Computed values

According to rVV10, monoclinic C₄H₇I₂NS₂ in Cc (under 5 GPa pressure) has a lowest optical phonon at the zone centre (negative if imaginary) of 47.42 cm⁻¹.
At the optPBE-vdW level, rhombohedral magnesium iron fluoride (MgFeF₆) in R3̄ (remark: doubtful: the average over energy may be far from the value at the Fermi level itself, and can even change the other way) shows a density of states within about 0.2 eV of the Fermi level of 0.718 states/eV per atom.
At the PBEsol level, monoclinic Co-Pt-Ni compound Co₄Pt₅Ni in P2/m shows a net magnetic moment of 0.98 μB/atom.
According to SevenNet-l3i5 (machine-learned potential), rhombohedral cadmium mercury selenide (Cd₅Hg₂Se₇) in R3m has an elastic constant C44 of 11.54 GPa, a Poisson's ratio (Hill average) of 0.363, a longitudinal speed of sound in a polycrystal of 3.228 km/s, a transverse speed of sound in a polycrystal of 1.495 km/s and an elastic Debye temperature of 161.0 K.
In experiments on Sn (I41/amd), the shear modulus is 20.8 GPa (polycrystal, rolled) and the Poisson's ratio is 0.34 (298 K). In experiments on Sn (β, I41/amd), the Young's modulus is 54 GPa. According to PBEsol, simple cubic Sn has a density of states within about 0.2 eV of the Fermi level of 0.570 states/eV per atom, a shear modulus (Hill average) of 15.54 GPa, a Young's modulus (Hill average) of 42.56 GPa, an elastic constant C44 of 3.23 GPa and a Poisson's ratio (Hill average) of 0.369.
According to r²SCAN, monoclinic Fe₂GeMn₂Sc₄Si₃ in Pm (+3% biaxial strain in (010), no Poisson relaxation) has a mean distance to the nearest neighbour of 2.620 Å, a shortest distance from Ge to its first shell of neighbours of 2.571 Å and a longest distance from Ge to its first shell of neighbours of 2.847 Å.
According to v2-sregTM, monoclinic hafnium zirconium titanium telluride (HfZrTiTe₆) in Cm has a density of states within about 0.2 eV of the Fermi level of 0.316 states/eV per atom.
At the PBEsol level, orthorhombic calcium molybdenum nitride (CaMoN₂) in Pmmn shows a bulk modulus of 161 GPa.
According to MACE-MPA-0 (machine-learned potential), Cu3TaS3Te in R3m has a volume of 22.9 Å³/atom.
According to PBEsol, Sc2CoAl in P4/mmm has an elastic constant C12 of 62.70 GPa, an elastic constant C13 of 79.74 GPa, an elastic constant C33 of 102.7 GPa, an elastic constant C44 of 68.68 GPa, a largest spin moment on one atom of 0.730 μB and a magnetocrystalline anisotropy (positive for an easy axis) of 0.003 meV/atom.
At the r²SCAN+D3(BJ)-ATM level, trigonal Ba₃OS₂ in P3̄m1 (P3m1-ordered, unlike-pair fraction 17%) shows a volume of 28.3 Å³/atom.
At the SevenNet-l3i5 (machine-learned potential) level, rhombohedral Al₃InNSb₃ in R3m shows a lowest optical phonon at the zone centre (negative if imaginary) of 36.73 cm⁻¹.
At the r²SCAN level, trigonal Hg₄S₃Sn₂Te₃ in P3m1 shows a density of 8.226 g/cm³, a mean distance to the nearest neighbour of 2.885 Å, a lattice constant a of 4.171 Å, a lattice constant c of 20.35 Å and a mean distance from the Hg site to its first shell of neighbours of 2.902 Å.
According to vdW-DF3-opt2, tetragonal NNbO₂Sr in P4mm has an energy relative to the Ima2 structure of 33.65 meV/atom.
At the MACE-MPA-0 (machine-learned potential) level, YZrSbO6 in P-31m shows a transverse speed of sound in a polycrystal of 3.226 km/s and an elastic Debye temperature of 444.2 K.
At the MACE-MPA-0 (machine-learned potential) level, hexagonal CSiZr₂ in P6₃/mmc shows a volume of 16.2 Å³/atom.
According to r²SCAN, orthorhombic Hf₃N₄Nb₃O₆ in Amm2 (remark: doubtful: the average over energy may be far from the value at the Fermi level itself, and can even change the other way) has a density of states within about 0.4 eV of the Fermi level of 0.269 states/eV per atom.
According to MS1, tetragonal strontium copper oxide (SrCu₃O₄) in P4/mmm has a density of states within about 0.2 eV of the Fermi level of 0.238 states/eV per atom and a largest spin moment on one atom of 0.634 μB.
At the mTASK level, PbCuPt2O6 in Cmmm (on the lattice of PbPdPt2O6) shows a net magnetic moment of 0.00 μB/atom.
At the PBEsol level, rhombohedral bismuth gallium chloride (BiGaCl₆) in R3̄ shows an elastic constant C33 of 56.47 GPa, an elastic constant C44 of 26.09 GPa, a Poisson's ratio (Hill average) of 0.237, a longitudinal speed of sound in a polycrystal of 3.488 km/s, a transverse speed of sound in a polycrystal of 2.048 km/s and an elastic Debye temperature of 232.7 K.
According to vdW-DF2, trigonal As₄Ga₃In₃P₂ in P3m1 has a volume of 27.9 Å³/atom.
At the r²SCAN level, AgBiSb2Te4 in Pmmm shows a density of 7.296 g/cm³ and a mean distance to the nearest neighbour of 3.086 Å.
According to r²SCAN+rVV10, rhombohedral scandium rhodium zinc germanide (Sc₂Rh₄ZnGe) in R3̄m has a formation energy of -0.93 eV/atom.
According to rVV10, triclinic C₂₆H₁₂F₆P₂S₄ in P1̄ has a volume of 11.7 Å³/atom.
At the B3LYP level, orthorhombic Ge₃Si₄Sn in Pmm2 (+3% (010) biaxial strain) shows a calculated band gap of 1.33 eV.
At the MACE-MPA-0 (machine-learned potential) level, orthorhombic Ca-Mg compound CaMg in Pnma shows a formation energy of -0.04 eV/atom.
At the r²SCAN+rVV10+SOC level, Pb4Sb6S13 in P1 (at 1 GPa) shows a calculated smallest direct gap of 1.105 eV.
According to PET-OMAD-S (machine-learned potential), NbPt in Pmma has a volume of 15.9 Å³/atom.
At the PBEsol level, orthorhombic scandium gallium indium nitride (ScGa₂InN₄) in Pmm2 shows an onset of strong absorption (10 per μm) of 2.889 eV, a reflectance at 589 nm of 23.66 %, a refractive index at 589 nm of 2.873, an extinction coefficient at 589 nm of 0.231, a refractive index at 193 nm of 1.986 and an extinction coefficient at 193 nm of 1.825.
At the PBEsol level, orthorhombic silver zinc tin sulfide (Ag₂ZnSnS₄) in Fmm2 shows a volume of 22.2 Å³/atom.
At the r²SCAN level, rhombohedral chromium zinc oxide (Cr₃Zn₃O₈) in R3̄m (cell parameters taken from Mo₃Zn₃O₈) shows a mean distance to the nearest neighbour of 1.956 Å and a mean distance from the Cr site to its 6 nearest neighbours of 1.973 Å.
According to r²SCAN, triclinic Al₃AsIn₃N₃P₂ in P1 has a density of states within about 0.4 eV of the Fermi level of 0.032 states/eV per atom.